DFT results

[LDA on r2SCAN geometries] boron nitride in F-43m, No. 216, (111) coherent twin boundary, a rotation twin, under 2% compressive biaxial strain in the plane: fault-induced potential step ΔV (electron potential energy), crossing towards the cation face = 0.020 eV
[PBEsol on HSE06 geometries] HfO2/SiO2 (IL)/Si(001), model's 13 Si atoms bonded to four O in the amorphous SiO2 on the channel's lower face in a stack (remark: atoms' shifts narrowly missed their lab check; one small model of the interface; the frozen core made Si's shifts 12% too large in test molecules; includes this model's interface dipole): mean initial-state Si 2p core-level shift (CLS), referenced to the average BE inside the Si = 1.56 eV, min. initial-state Si 2p CLS (vs. Si interior average) = 0.75 eV, max initial-state ΔEB(Si 2p) relative to the mean EB inside the Si = 2.35 eV
[HISS] an interstitial O2 molecule in amorphous In-Ga-Zn oxide (In:Ga:Zn = 2:1:1), at a site beside a void where it rests at charge 0 as a triplet O2 molecule, with O bonded to no metal, and O bonded to Zn at 2.49 Å (remark: a learned potential made the glass; not checked against measurements, and a related check on crystals missed; one site in one model): defect correlation energy U_eff = 0.44 eV
[rev-vdW-DF2] α-cristobalite SiO2(101) with 4.9 single silanols per nm², band of the Hf-O stretch of OH bonded to Hf (mixed with the bend of OH bonded to Hf; the 2nd highest in wavenumber of 3 such; one mode per cell) at the reacting site before the step Hf-O-H* + SiCl4 → Hf-O-SiCl3* + HCl (earlier: HfCl4 binds at O-H and loses Cl as HCl, then H2O replaces the grafted group's Cl with OH, releasing HCl (three times)), 1.6 nm² cell (remark: such values missed their lab check in r2SCAN+rVV10; less sure, as it couples to atoms that were held): harmonic normal-mode frequency = 609 1/cm
[harmonic transition-state theory on optB88-vdW//rev-vdW-DF2] the reaction AlI* + H* → Al* + HI* on Cu(111) (remark: the same calculation in rev-vdW-DF2 missed its lab check on barriers; no saddle, and the path may rise further): log10 of the forward rate constant in s⁻¹ at 200 °C, per site at unit coverages = -4.5, log10 of the forward rate constant in s⁻¹ at 300 °C, per site at unit coverages = -1.0, log10 of the forward rate constant in s⁻¹ at 400 °C, per site at unit coverages = 1.4
[r2SCAN with spin–orbit coupling] Pt5Al3 in Pbam, r2SCAN structure, axes c < a < b: average carrier speed at the Fermi level = 5.29 ×10⁵ m/s
[DD-PBE0] nitrogen substituting for oxygen in amorphous gallium zinc oxide with Ga:Zn = 1:1, at an O site originally bonded to Ga at 1.83 Å, Ga at 1.84 Å, Zn at 1.98 Å, Fermi level at the conduction band minimum, against ½N2 and ½O2 (remark: a learned potential made the glass; not checked against measurements, and a related check on crystals missed; a single hole may be bound too weakly; one site in one model): energy of formation for charge state 0 = 4.53 eV
[DD-RSH-CAM] YAl3N4 in Cm, No. 8, Cu replacing Al, an ordered alloy, on the 2a site with 4 N neighbours at a mean 1.96 Å (remark: a further charge may be stable; this method missed its lab check): lower end of the stable charge-state range = -2 e
[HSE06 on r2SCAN geometries] non-crystalline In-Zn oxide of metal composition In:Zn = 5:1, O atom (bonded to 3 In and 1 Zn at 2.01 to 2.35 Å), defect-free, quenched sample 1 (remark: such values missed their lab check; a learned potential made the glass): ¹⁷O NMR quadrupolar coupling parameter C_Q = -2.01 MHz
[PBE0-D3(BJ)//ωB97X-D3(BJ)] the gas-phase dissociative electron attachment e⁻ + AlH(SiH3) → AlH + SiH3⁻ (remark: not checked against measurements): 0 K thermochemical threshold energy = 0.36 eV
[ωB97M-V/SMD//B3LYP-D4] the second transition state in the aqueous cleavage of the In-Sb bond of InCl2(H2O)-SbH2 (a cluster model of InSb) by H3PO4, 3 further explicit waters, etchant at 1 mol/L, a path on which the metal first binds the new group; at this point: 2 H transfers: WBI(In–Sb_leaving) = 0.83, IAO atomic charge at the In centre = 1.06 e, partial charge on the leaving antimony from intrinsic atomic orbital analysis = 0.50 e
[r2SCAN+rVV10 + harmonic transition-state theory on rescaled r2SCAN geometries and vibrations] iridium in Fm-3m, No. 225, Br interstitial migration, under 1 bar of Br2, as if the solution stayed dilute and no compound formed (remark: not checked against measurements; the small cell strains the interstitial, raising its energy; the small cell strains the saddle, raising its energy): log₁₀ of the permeability Φ (atoms m⁻¹ s⁻¹) at 100 °C = -150.2, log₁₀ of the permeability Φ (atoms m⁻¹ s⁻¹) at 400 °C = -75.4, log₁₀ of the permeability Φ (atoms m⁻¹ s⁻¹) at 800 °C = -40.7